Calculated properties

HSE predicts that an O vacancy near the Al2O3/As-terminated In0.5Ga0.5As(001) interface (1.8 Å into the amorphous Al2O3 from interface 1, the upper As-terminated (001) face of In0.5Ga0.5As against Al2O3, total charge 0, reaction: the O vacancy + H2 → 2 H on its cations) (remark: one path at one site in one model; an end point may not be fully relaxed; not checked against measurements) has a reverse barrier of 1.78 eV. r²SCAN+rVV10 predicts that the etch step (*N)3Si(NH2) + HF(g) → (*N)2SiF(NH2) + *NH (HF breaking the Si-N back bond) on a-Si3N4 surface model with 4.3 NH2 sites and 4.3 NH sites per nm² (at the silicon atom originally bound to nitrogen at 1.73, 1.73, 1.79 and 1.79 Å, with the 1.79 Å bond being cleaved, 1.16 nm² slab model) (remark: this method missed its lab check on barriers; a higher saddle may lie on the way; its edge-sharing tetrahedra may be unusually reactive; one patch of a glass that a learned potential made; one site of one small amorphous model; the product has a lower form; the surface is metastable, as it has a lower form) has a reverse barrier of 1.70 eV. HSE gives a near-interfacial In DB backed by one O and two P in the Al2O3/InP(001) heterostructure (In-terminated substrate) (0.4 Å into the InP from interface 2, the lower cation-terminated (001) face of InP against Al2O3, total charge 0, reaction: In• + NH3 → In-NH2 + H) (remark: one path at one site in one model; the released atom ends up bonded, not free; not checked against measurements) a reverse barrier of 0.83 eV. r²SCAN+rVV10 gives a regular Hf-O bond near the interface of HfO2 on Ge(001) (1.8 Å into the amorphous HfO2 from interface 1, the upper (001) face of Ge against HfO2, total charge 0, reaction: among the atoms of Hf-O + H2O, a step that breaks Ge-Ge, O-Hf, O-Hf, Hf-O and O-H and forms Ge-O, Hf-O, Hf-O and O-H) (remark: one path at one site in one model; a more direct path may be much lower; an end point may not be fully relaxed; not checked against measurements) a reverse barrier of 2.42 eV. RPBE predicts that an O-site vacancy near the SiO2 (nitrided)/SiC (4H, polar faces) interface (5.6 Å into the amorphous SiO2 from interface 1, the Si face, (0001), of 4H-SiC against nitrided SiO2, total charge 0, reaction: Si-Si + HF → Si-F + H-Si) (remark: one path at one site in one model; may include a change elsewhere in the stack; more than one step, with one saddle converged; not checked against measurements) has a reverse barrier of 3.77 eV. r²SCAN+rVV10 predicts that the etch step (*Si)SiCl3 + *Ge-Cl → *Si-*Ge + SiCl4(g), where the two that stay were already bonded before the step (SiCl4 leaving, with a neighbour's Cl; once the site has reacted with 2 Cl2) on Si0.5Ge0.5(100)-(2×1), with one Cl on each dimer atom (at the Si that starts bonded to Cl at 2.05, Cl at 2.05, Cl at 2.06 and Si at 2.46 Å, whose 2.46 Å bond breaks, 1.22 nm² cell) (remark: this method missed its lab check on barriers; includes the strain of a crowded layer; may include the relief of strain in an etched pit; one random arrangement of the alloy) has a transition-state energy relative to the adsorbed products of 1.35 eV. ωB97M-V//r²SCAN+rVV10 gives the reaction O-AlMeCl* + H2O → O-AlCl(OH)* + CH4 (co-reactant's ligand exchange; following O-H* + AlMe2Cl → O-AlMeCl* + CH4; the grafted Al is bonded to one O and one OH of the surface) on hydroxylated hexagonal La2O3(0001), with 10.0 OH per nm² (1.20 nm² cell) (remark: r2SCAN+rVV10 missed its lab check on barriers; a higher saddle may lie on the way; the barrier may be largely the molecule's release from another site; the saddle covers only a later part of the step; the saddle covers only part of the step) a barrier for the back reaction of the adsorbed products of 2.16 eV. HSE gives a dangling bond of Si3≡Si• type near the Si(001)/HfSiO4 interface (0.6 Å into the Si from interface 1, the upper (001) face of Si against HfSiO4, total charge 0, reaction: Si• + HF → Si-F + H) (remark: one path at one site in one model; the released atom ends up bonded, not free; the climb out of an intermediate well exceeds this barrier; more than one step, with one saddle converged; not checked against measurements) a reverse barrier of 0.44 eV. rev-vdW-DF2//r²SCAN+rVV10 predicts that the reaction O-H* + SiH(NMe2)3 → O-SiH(NMe2)2* + HNMe2 (first ligand exchange) on anatase TiO2(001) surface hydroxylated with 4.7 singly coordinated (terminal) OH per nm² (1.28 nm² surface cell) (remark: r2SCAN+rVV10 missed its lab check on barriers; a barrierless path may exist; a higher saddle may lie on the way; a lower path may exist; the saddle covers only a later part of the step; the saddle covers only part of the step) has a barrier for the back reaction of the adsorbed products of 0.40 eV. RPBE//r²SCAN+rVV10 predicts that the reaction Zr(NMe2)4 → Zr(NMe2)3* + NMe2* (dissociative adsorption) on clean wurtzite ZnO(10-10) surface (1.34 nm² surface cell) (remark: r2SCAN+rVV10 missed its lab check on barriers; a higher saddle may lie on the way; crowded by its periodic images; the saddle covers only a later part of the step; the saddle covers only part of the step) has a reverse barrier of 0.17 eV. r²SCAN+rVV10 gives the etch step CF4(g) → CF3 (near the surface, with no covalent bond to it) + F (on 1 Ga) (CF4 breaking its C-F bond) on bare GaP(110) (1.25 nm² cell) (remark: not checked against measurements; a spin crossing wasn't calculated; its electronic state is in doubt) a reverse barrier of 0.25 eV. RPBE//r²SCAN+rVV10 gives the etch step *ZnCl + HCl(g) → *ZnCl-Cl + H (on 1 S) (HCl splitting its H-Cl bond; once the site has reacted with 1 HCl) on sphalerite-type ZnS(110), clean surface (1.22 nm² surface cell) (remark: not checked against measurements; a barrierless path may exist; a higher saddle may lie on the way; the saddle covers only a later part of the step; the saddle covers only part of the step) a reverse barrier of 0.07 eV. rev-vdW-DF2//r²SCAN+rVV10 gives the reaction Mo(CO)6 → Mo(CO)5* + CO* (dissociative adsorption) on Ta(110) clean surface (1.23 nm² surface cell) (remark: r2SCAN+rVV10 missed its lab check on barriers; a higher saddle may lie on the way; the saddle covers only a later part of the step; the saddle covers only part of the step; the saddle may be that of another motion) a reverse barrier of 0.65 eV. RPBE//r²SCAN+rVV10 gives the etch step Cl2(g) → Cl (on 1 Hf and 1 O) + Cl (on 1 Hf), with the surface's Hf-O parted (Cl2 breaking its Cl-Cl bond) on bare monoclinic HfO2(-111) (1.31 nm² cell) (remark: not checked against measurements; a higher saddle may lie on the way; the saddle covers only a later part of the step; the saddle covers only part of the step) a reverse barrier of 0.30 eV. HSE06-D3(BJ)//r²SCAN+rVV10 with a CCSD(T) cluster correction predicts that the etch step (*O)3SnF + HF(g) → (*O)2SnF2···*OH (HF adding across the Sn-O back bond; Sn in place of the reacting Si atom) on α-cristobalite SiO2(101) with 4.9 single silanols per nm² (1.63 nm² cell) (remark: r2SCAN+rVV10 missed its lab check on barriers; the product has a lower form) has a reverse barrier of 0.57 eV. r²SCAN+rVV10 gives the •Si≡O3 defect near the interface of SiO2 on Si-strained Si0.75Ge0.25(001) (3.6 Å into the amorphous SiO2 from interface 2, total charge 0, reaction: Si• + NH3 → Si-NH2 + H) (remark: one path at one site in one model; the bonds that change differ from those named; an end point may not be fully relaxed; the products have a lower arrangement; not checked against measurements) a reverse barrier of 0.09 eV. ωB97M-V//r²SCAN+rVV10 predicts that the reaction GeH3SiH3(g) + H* → GeH3* + SiH4(g) (exchange with a surface group; the two bonds swap partners) at a surface Sn atom next to Ge on H-covered Ge(001)-2×1 (2.56 nm² cell) (remark: not checked against measurements; the path's product lies well above the lowest) has a barrier for the back reaction of the adsorbed products of 1.14 eV. RPBE//r²SCAN+rVV10 gives the etch step CH3Cl(g) → CH3 (on 3 Co) + Cl (on 3 Co) (CH3Cl breaking its C-Cl bond) on bare Co(0001) (0.84 nm² cell) (remark: not checked against measurements; a higher saddle may lie on the way; the saddle covers only a later part of the step; the saddle covers only part of the step; the saddle may be that of another motion) a reverse barrier of 0.21 eV. HISS gives an O vacancy near the interface of monoclinic HfO2(001) on amorphous SiO2 (0.8 Å into the monoclinic HfO2 from interface 2, total charge 0, reaction: among the atoms of the O vacancy + H2, a step that forms Hf-H) (remark: one path at one site in one model; a more direct path may be much lower; a doubtful saddle; no saddle lies above both ends; not checked against measurements) a reverse barrier of 1.73 eV. RPBE gives a threefold-coordinated Ge with a dangling bond, bonded to two Ge and one Si, near the interface of SiO2 on strain-relaxed Si0.25Ge0.75(001) (0.5 Å into the Si0.25Ge0.75 from interface 2, total charge 0, reaction: Ge• + NH3 → Ge-NH2 + H) (remark: one path at one site in one model; the bonds that change differ from those named; the released atom ends up bonded, not free; not checked against measurements) a reverse barrier of 0.26 eV. RPBE//r²SCAN+rVV10 gives the etch step (*Si)2SiCl2 → the surface without it + SiCl2(g) (SiCl2 leaving; once the site has reacted with 1 Cl2) on Si(111) whose top-layer Si atoms each carry one Cl (1.15 nm² surface cell) (remark: r2SCAN+rVV10 missed its lab check on barriers; a structure isn't fully relaxed; an adsorbed atom starts beneath the surface; includes the strain of a crowded layer; its electronic state is in doubt; other bonds change too) an ETS − E_products(ads) of 1.53 eV. HISS gives a near-interface O vacancy at SiO2 on fully relaxed Si0.5Ge0.5(001) (0.1 Å into the Si0.5Ge0.5 from interface 1, total charge 0, reaction: Si-Si + H2 → Si-H + H-Si) (remark: one path at one site in one model; not checked against measurements) a reverse barrier of 2.01 eV. r²SCAN+rVV10 gives the reaction O-H* + Hf(NEtMe)4 → O-Hf(NEtMe)3* + HNEtMe (first ligand exchange) on hydroxylated monoclinic ZrO2(-111), with 2.3 terminal OH, 2.3 bridging OH and 2.3 H2O per nm² (1.33 nm² cell) (remark: this method missed its lab check on barriers; a higher saddle may lie on the way; the saddle covers only a later part of the step; the saddle covers only part of the step) a barrier for the back reaction of the adsorbed products of 0.74 eV. rev-vdW-DF2//r²SCAN+rVV10 predicts that the etch step *GaF + HF(g) → *GaF-F + H (on 1 O), where F is shared with In (HF splitting its H-F bond; once the site has reacted with 1 HF) on bare amorphous InGaZnO4 (at a site with one Ga that starts bonded to O at 1.87, O at 1.89, O at 1.90, O at 1.94 and F at 2.20 Å, 1.16 nm² cell) (remark: not checked against measurements; a barrierless path may exist; a higher saddle may lie on the way; one patch of a glass that a learned potential made; the product is barely a minimum; the reference surface relaxed to a lower form; the saddle covers only a later part of the step; the saddle covers only part of the step) has a reverse barrier of -0.01 eV.